{"formula": "Al–O bond cleavage in AlCl₂(H₂O)-OAl(OH)₂(H₂O) (a cluster model of Al₂O₃) by HCl in aqueous solution", "case": "pathway with the new ligand coordinating to the metal first, 3 additional explicit waters, preformed etchant complex at 1 mol/L", "xc": "LC-ωPBE-D3(BJ)/SMD//B3LYP-D4", "remark": "this method missed its lab check; the metal has fewer neighbors than in many solids, so may react far more easily than its film; the metal may hold too few waters; ωB97M-V's barriers on metals are below measured ones; forms with a further bridge, which can be much lower, were left out", "Gibbs energy barrier at 25 °C (largest rise from the reactants or any minimum reached first) [kJ/mol]": 62.7, "log10 of the Eyring rate per bond in s⁻¹ (25 °C, 1 mol/L of preassociated etchant)": 1.8}
{"formula": "Si–Si oxidation by HO₂⁻(aq) in silicon modeled as the SiHF₂-SiH₃ cluster", "case": "3 further explicit waters, etchant at 1 mol/L, a second alternative to the lowest path found, multistep oxidation", "xc": "DLPNO-CCSD(T)/CBS//B3LYP-D4 plus ωB97M-V/SMD solvation", "remark": "this method missed its lab check; rough, as a constrained structure stands in for a saddle", "Gibbs energy barrier at 25 °C (largest rise from the reactants or any minimum reached first) [kJ/mol]": 39.3}
{"formula": "In-P bond oxidation in an aqueous medium with H₂O₂ as the oxidizing agent (InP represented by an In(OH)₂(H₂O)-PH₂ cluster)", "case": "1 extra explicit H2O, 1 M etchant, multistep oxidation", "xc": "LC-ωPBE-D3(BJ)/SMD//B3LYP-D4", "remark": "this method missed its lab check; the metal has fewer neighbors than in many solids, so may react far more easily than its film; the metal may hold too few waters; ωB97M-V's barriers on metals are below measured ones", "Gibbs energy barrier at 25 °C (largest rise from the reactants or any minimum reached first) [kJ/mol]": 141.9, "log10 of the Eyring rate per bond in s⁻¹ (25 °C, 1 mol/L of etchant)": -12.1}
{"formula": "cleavage of the Si–O bond by aqueous HF₂⁻ in the SiF₃-OSi(OH)₃ cluster model of SiO₂", "case": "6 added explicit waters, c(etchant) = 1 mol/L, associative path instead of the lowest path located", "xc": "r2SCAN-D4/SMD//B3LYP-D4", "remark": "this method missed its lab check; rough, as a constrained structure stands in for a saddle", "Gibbs energy barrier at 25 °C (largest rise from the reactants or any minimum reached first) [kJ/mol]": 37.0}
{"formula": "cleavage of the Ge–O bond by H₃PO₄ in water for the Ge(OH)₃-OSiH₃ cluster model of oxidized SiGe", "case": "no added explicit water, 1 mol L⁻¹ etchant, associative reaction path", "xc": "PBE0-D3(BJ)/SMD//B3LYP-D4", "remark": "this method missed its lab check", "Gibbs energy barrier at 25 °C (largest rise from the reactants or any minimum reached first) [kJ/mol]": 42.0, "log10 of the Eyring rate per bond in s⁻¹ (25 °C, 1 mol/L of etchant)": 5.4}
{"formula": "the aqueous cleavage of the Si-O bond of SiF3-OSi(OH)3 (a cluster model of SiO2) by OH⁻", "case": "4 further explicit waters, etchant at 1 mol/L, an alternative to the lowest path found, associative path", "xc": "PBE0-D3(BJ)/SMD//B3LYP-D4", "remark": "this method missed its lab check; the vibrations don't confirm a saddle", "Gibbs energy barrier at 25 °C (largest rise from the reactants or any minimum reached first) [kJ/mol]": 67.2}
{"formula": "aqueous reaction of water with the SiO₂ model cluster Si(OH)₂F-OSi(OH)₃ that breaks the Si–O bond", "case": "2 additional explicit water molecules, pure water, associative pathway, not the lowest one found", "xc": "DLPNO-CCSD(T)/CBS//B3LYP-D4 plus ωB97M-V/SMD solvation", "remark": "this method missed its lab check", "Gibbs energy barrier at 25 °C (largest rise from the reactants or any minimum reached first) [kJ/mol]": 71.3}
{"formula": "Si–O bond cleavage in Si(OH)₂F-OSi(OH)₃ (a cluster model of SiO₂) by HF in aqueous solution", "case": "2 extra explicit H2O, [etchant] = 1 M, associative pathway", "xc": "ωB97M-V/C-PCM//B3LYP-D4", "remark": "this method missed its lab check", "Gibbs energy barrier at 25 °C (largest rise from the reactants or any minimum reached first) [kJ/mol]": 49.5, "log10 of the Eyring rate per bond in s⁻¹ (25 °C, 1 mol/L of etchant)": 4.1}
{"formula": "oxidation of the Si-Si bond in the SiGe cluster model Si(OH)₃-Si(SiH₃)(GeH₃)₂ by aqueous H₂O₂", "case": "reactants plus 3 explicit H2O, etchant conc. 1 M, multistep oxidative route", "xc": "LC-ωPBE-D3(BJ)/SMD//B3LYP-D4", "remark": "this method missed its lab check", "Gibbs energy barrier at 25 °C (largest rise from the reactants or any minimum reached first) [kJ/mol]": 116.8, "log10 of the Eyring rate per bond in s⁻¹ (25 °C, 1 mol/L of etchant)": -7.7}
{"formula": "oxidation of the Ge–Ge bond in the germanium cluster model GeH(GeH₃)₂–GeH₃ by ClO⁻ in aqueous solution", "case": "concerted oxidation with 3 additional explicit waters, etchant concentration 1 mol L⁻¹", "xc": "r2SCAN-D4/SMD//B3LYP-D4", "remark": "this method missed its lab check; only the oxidant's O transfer was searched, and its Cl transfer may be much faster; ωB97M-V's barriers for Ge and SiGe are far above those from measured etch rates", "Gibbs energy barrier at 25 °C (largest rise from the reactants or any minimum reached first) [kJ/mol]": 86.9, "log10 of the Eyring rate per bond in s⁻¹ (25 °C, 1 mol/L of etchant)": -2.4}
{"formula": "oxidation by aqueous ClO⁻ of the Si-Si back bond of Si(OH)-Si at a corner of an H-capped Si10 cluster ((111) model)", "case": "extra explicit H2O: 3, etchant: 1 mol/L, path: alternative to lowest found, mechanism: multistep oxidation", "xc": "ωB97M-V/SMD//B3LYP-D4", "remark": "this method missed its lab check; only the oxidant's O transfer was searched, and its Cl transfer may be much faster", "Gibbs energy barrier at 25 °C (largest rise from the reactants or any minimum reached first) [kJ/mol]": 54.7}
{"formula": "F⁻-induced Sn–O bond scission in the SnO₂ model cluster Sn(OH)₃-OSn(OH)₃ in water", "case": "no further explicit waters, etchant at 1 mol/L, an alternative to the lowest path found, a path on which the metal first binds the new group", "xc": "ωB97M-V/C-PCM//B3LYP-D4", "remark": "this method missed its lab check; the metal has fewer neighbors than in many solids, so may react far more easily than its film; the metal may hold too few waters; with so few waters the barrier may be far off; ωB97M-V's barriers on metals are below measured ones; forms with a further bridge, which can be much lower, were left out", "Gibbs energy barrier at 25 °C (largest rise from the reactants or any minimum reached first) [kJ/mol]": 120.2}
{"formula": "the aqueous cleavage of the Si-O bond of Si(OSiH3)3-OH (a cluster model of SiO2) by water (helped by ethylenediamine)", "case": "3 further explicit waters, etchant at 1 mol/L, associative path", "xc": "PBE0-D3(BJ)/SMD//B3LYP-D4", "remark": "this method missed its lab check", "Gibbs energy barrier at 25 °C (largest rise from the reactants or any minimum reached first) [kJ/mol]": 64.7, "log10 of the Eyring rate per bond in s⁻¹ (25 °C, 1 mol/L of etchant)": 1.5}
{"formula": "NH₂O⁻-induced rupture of the Ge–H bond of GeH₃-H in aqueous media", "case": "with 3 extra water molecules treated explicitly, 1 mol L⁻¹ etchant, direct pathway involving no adduct", "xc": "LC-ωPBE-D3(BJ)/SMD//B3LYP-D4", "remark": "this method missed its lab check; a lower path may exist; ωB97M-V's barriers for Ge and SiGe are far above those from measured etch rates", "Gibbs energy barrier at 25 °C (largest rise from the reactants or any minimum reached first) [kJ/mol]": 124.9, "log10 of the Eyring rate per bond in s⁻¹ (25 °C, 1 mol/L of etchant)": -9.1}
{"formula": "wet-etch reaction in which aqueous OH⁻ breaks the Ge-Ge bond of germanium modeled as a Ge(GeH₃)(OH)₂-GeH₃ cluster", "case": "6 extra explicit H2O, [etchant] = 1 M, associative pathway", "xc": "ωB97M-V/C-PCM//B3LYP-D4", "remark": "this method missed its lab check; ωB97M-V's barriers for Ge and SiGe are far above those from measured etch rates", "Gibbs energy barrier at 25 °C (largest rise from the reactants or any minimum reached first) [kJ/mol]": 59.5, "log10 of the Eyring rate per bond in s⁻¹ (25 °C, 1 mol/L of etchant)": 2.4}
{"formula": "the aqueous cleavage of the In-N bond of In(NH2)2(NH3)-NHIn(NH2)2(NH3) (a cluster model of InN) by HF with H3O⁺", "case": "3 further explicit waters, etchant at 1 mol/L, its parts already together, an alternative to the lowest path found, direct path with no adduct", "xc": "ωB97M-V/C-PCM//B3LYP-D4", "remark": "this method missed its lab check; the metal has fewer neighbors than in many solids, so may react far more easily than its film; the metal may hold too few waters; ωB97M-V's barriers on metals are below measured ones; forms with a further bridge, which can be much lower, were left out", "Gibbs energy barrier at 25 °C (largest rise from the reactants or any minimum reached first) [kJ/mol]": 87.2}
{"formula": "F⁻-induced Si–Ge bond scission in the SiGe model cluster Si(OH)F₂-GeH₃ in water", "case": "3 extra explicit H2O, [etchant] = 1 M, associative pathway", "xc": "PBE0-D3(BJ)/SMD//B3LYP-D4", "remark": "this method missed its lab check; ωB97M-V's barriers for Ge and SiGe are far above those from measured etch rates", "Gibbs energy barrier at 25 °C (largest rise from the reactants or any minimum reached first) [kJ/mol]": 50.6, "log10 of the Eyring rate per bond in s⁻¹ (25 °C, 1 mol/L of etchant)": 3.9}
{"formula": "Si–H oxidation in Si(SiH₃)₃–H (Si cluster model) by H₂O₂(aq)", "case": "2 extra explicit H2O, [etchant] = 1 M, one-step oxidation, not the lowest path found", "xc": "ωB97M-V/SMD//B3LYP-D4", "remark": "this method missed its lab check; a closed shell was kept, though an open one is lower; probably too high, as this functional overestimates saddles with a long O-O bond", "Gibbs energy barrier at 25 °C (largest rise from the reactants or any minimum reached first) [kJ/mol]": 177.2}
{"formula": "Si etch reaction in which OH⁻(aq) accompanied by N(CH₃)₄⁺(aq) cleaves the Si-Si bond of the model cluster SiH(SiH₃)F-SiH₃", "case": "associative mechanism, 3 additional explicit waters, preformed etchant complex at 1 mol/L", "xc": "r2SCAN-D4/SMD//B3LYP-D4", "remark": "this method missed its lab check", "Gibbs energy barrier at 25 °C (largest rise from the reactants or any minimum reached first) [kJ/mol]": 33.1, "log10 of the Eyring rate per bond in s⁻¹ (25 °C, 1 mol/L of preassociated etchant)": 7.0}
{"formula": "Si–N bond cleavage in SiF₃-NHSi(NH₂)₃ (silicon nitride cluster model) via acid hydrolysis with aqueous H₃O⁺", "case": "3 extra explicit H2O, [etchant] = 1 M, associative pathway", "xc": "r2SCAN-D4/SMD//B3LYP-D4", "remark": "this method missed its lab check; ωB97M-V's Si-N barriers are far below those from measured etch rates", "Gibbs energy barrier at 25 °C (largest rise from the reactants or any minimum reached first) [kJ/mol]": 22.0, "log10 of the Eyring rate per bond in s⁻¹ (25 °C, 1 mol/L of etchant)": 8.9}
{"formula": "the aqueous cleavage of the Si-N bond of SiF3-NHBH2 (a cluster model of SiBN) by F⁻", "case": "3 further explicit waters, etchant at 1 mol/L, associative path", "xc": "PBE0-D3(BJ)/SMD//B3LYP-D4", "remark": "this method missed its lab check; ωB97M-V's Si-N barriers are far below those from measured etch rates", "Gibbs energy barrier at 25 °C (largest rise from the reactants or any minimum reached first) [kJ/mol]": 70.4, "log10 of the Eyring rate per bond in s⁻¹ (25 °C, 1 mol/L of etchant)": 0.5}
{"formula": "scission of the Si-N bond of SiF₃-N(SiH₃)₂ (a Si3N4 model cluster) by HF₂⁻ in aqueous solution", "case": "no added explicit water, 1 mol L⁻¹ etchant, associative reaction path", "xc": "r2SCAN-D4/SMD//B3LYP-D4", "remark": "this method missed its lab check; with so few waters the barrier may be far off; ωB97M-V's Si-N barriers are far below those from measured etch rates", "Gibbs energy barrier at 25 °C (largest rise from the reactants or any minimum reached first) [kJ/mol]": 43.6, "log10 of the Eyring rate per bond in s⁻¹ (25 °C, 1 mol/L of etchant)": 5.2}
{"formula": "the aqueous cleavage of the Si-O bond of Si(OSiH3)(OH)2-OSiH3 (a cluster model of SiO2) by H3PO4", "case": "no further explicit waters, etchant at 1 mol/L, an alternative to the lowest path found, associative path", "xc": "ωB97M-V/SMD//B3LYP-D4", "remark": "this method missed its lab check", "Gibbs energy barrier at 25 °C (largest rise from the reactants or any minimum reached first) [kJ/mol]": 82.0}